Tl2Ni2O7 in No. 227 / r2SCAN+U / mass density: 9.04 g/cm3
Cs4Hg3ZnIn4Te12 in No. 15 / r2SCAN / elastic shear modulus: 8 GPa / elastic modulus: 22 GPa
PbMnTaO5 in No. 55 / r2SCAN / net magnetization: 0.0 μB/atom
CsMg2BiSe in No. 63, (010) surface / r2SCAN+rVV10 (remark: may be polar) / surface energy γ: 0.7 J/m²